formula  case  method  remark  result
rutile TiO2 with 1 Zr for Ti in 8 formula units  (110) film clamped to the lattice of IrO2, space group Cm  PBEsol  not checked against measurements; for one orientation of the dopants; its symmetry isn't settled; a negative frequency is imaginary  lowest zone-center optical phonon (24-atom cell, no LO-TO splitting) -9 cm-1; highest zone-center optical phonon (24-atom cell, no LO-TO splitting) 856 cm-1
CH4* → CH3* + H* on the Si-terminated tetragonal WSi2(112) surface  -  RPBE//rev-vdW-DF2  not checked against measurements  reaction energy (each species adsorbed separately) -0.76 eV
In-Ga-Zn oxide (amorphous, 2:2:1 metal atomic ratio)  Ga atom (bonded to 4 O; 2.72 Å from the defect) at interstitial H (charge +1; as a hydroxyl; nearest metals Zn at 2.5 Å, Zn at 2.6 Å, Ga at 2.7 Å, In at 2.7 Å and In at 2.9 Å)  r2SCAN  such values missed their lab check; a learned potential made the glass  quadrupole coupling C_Q of ⁷¹Ga 24.7 MHz; field-gradient asymmetry η 0.62
OH-terminated amorphous HfO2 (6.7 OH nm⁻²)  C atom (bonded to 3 H and Al; 0.2 Å below the adsorbate-free surface's top heavy atom) of intact adsorbed AlMe2(OiPr), adsorbed at an areal density of 0.84/nm²  r2SCAN ΔSCF on r2SCAN+rVV10 geometries  not checked against measurements; one small patch, and a learned potential made the glass  core-level C 1s binding-energy shift (relative to C bonded to 3 H and Al in gaseous AlMe2(OiPr)) -1.78 eV; initial-state part of the C 1s shift (relative to C bonded to 3 H and Al in gaseous AlMe2(OiPr)) -0.53 eV; final-state (screening) part of the C 1s shift (relative to C bonded to 3 H and Al in gaseous AlMe2(OiPr)) -1.25 eV
In-Ga-Zn oxide (amorphous, 1:3:6 metal atomic ratio)  O atom (bonded to 1 Ga and 3 Zn; to 1 Ga and 2 Zn without the defect; 3.49 Å from the defect) at interstitial H (charge +1; as a hydroxyl; nearest metals Zn at 2.4 Å, Ga at 2.4 Å, Ga at 2.5 Å, Ga at 2.5 Å and Zn at 2.6 Å)  r2SCAN  such values missed their lab check; a learned potential made the glass; includes a lasting rearrangement of the glass; the sign means little, as η is near 1  quadrupole coupling C_Q of ¹⁷O -3.48 MHz; field-gradient asymmetry η 0.92
amorphous In-Ga-Zn oxide (In:Ga:Zn = 4:1:1)  O atom (bonded to 3 In and 1 Ga; 3.37 Å from the defect) at an O vacancy (charge +2; the missing O was bonded to 3 In and 1 Zn; nearest metals In at 2.4 Å, In at 2.4 Å, In at 2.5 Å, Zn at 2.5 Å and Zn at 3.2 Å)  r2SCAN  such values missed their lab check; a learned potential made the glass  quadrupole coupling C_Q of ¹⁷O 2.41 MHz; field-gradient asymmetry η 0.64
gaseous propane (C3H8)  C atom (bonded to 2 H and 2 C), free gas-phase molecule  PBEsol ΔSCF on r2SCAN+rVV10 geometries  -  core-level C 1s binding energy (from the vacuum level, calibrated to one measured line) 290.74 eV; core-level C 1s binding-energy shift (relative to C bonded to 4 H in gaseous CH4) -0.10 eV
wurtzite aluminum nitride  Mg–vacancy complex (Mg_{Al}–V_{Al}), lowest-energy configuration for each charge state  HSE06  the spin is unsure; the pair may not be bound; its two charges lie on unlike sites or axes; not checked against measurements  transition level above valence band (-1/-2) 2.31 eV; pressure coefficient of the transition level's height above the valence band (-1/-2) 4 meV/GPa; pressure coefficient of the transition level's depth below the conduction band (-1/-2) 39 meV/GPa
two-atom system of uncharged Ga and Br in free space  lowest-lying state found, classical elastic scattering, repulsive part of the interaction, vs. relative kinetic energy  scalar-relativistic MP2  not checked against measurements  momentum-transfer cross section (at 100 eV) 3.92 Å²; momentum-transfer cross section (at 300 eV) 2.43 Å²; momentum-transfer cross section (at 1000 eV) 1.37 Å²; momentum-transfer cross section (at 3000 eV) 0.710 Å²
β-Si3N4(0001) surface terminated with 6.0 OH nm⁻² and 6.0 NH nm⁻²  reaction O-H* + Ru(tmm)(CO)3 → O-Ru(CO)3(tmm·H)* (Ru(tmm)(CO)3 = tricarbonyl(trimethylenemethane)ruthenium), 1.50 nm² periodic slab model  HSE06-D3(BJ)//r2SCAN+rVV10  r2SCAN+rVV10 missed its lab check on barriers; a lower path may exist; the slab has a lower form  activation barrier (from the adsorbed state) 1.45 eV; transition-state energy (relative to the separated reactants) 0.82 eV
a free-standing (111) film of 5 cation layers cut from polar orthorhombic (Pca21) Hf0.5Zr0.5O2  polar axis c, Hf and Zr in alternate planes, with 2 H2O taken up on each face per 45 Å² cell  r2SCAN on r2SCAN+rVV10 geometries  the same calculation in r2SCAN+rVV10 missed its lab check; includes the effect of the field from its faces' net charge  energy change from the bare film (per H2O taken up, negative if favorable) -1.375 eV
amorphous indium zinc oxide with an atomic In:Zn ratio of 1:2  Zn atom (bonded to 4 O at 1.93 to 1.95 Å), quenched, defect-free, sample ID 1  r2SCAN  such values missed their lab check; a learned potential made the glass; the sign means little, as η is near 1  quadrupole coupling C_Q of ⁶⁷Zn 17.4 MHz; field-gradient asymmetry η 0.94